Simulation summary

Within vdW-DF2, a sheet of VTe2 [R3m] (1 layer) (remark: doubtful: it includes the strain energy of another functional's geometry) is found to have a ΔHf of -0.10 eV atom⁻¹.
InGa3S6 [P1] was studied in HSE06, where its optical transition energy (median) equals 7.224 eV.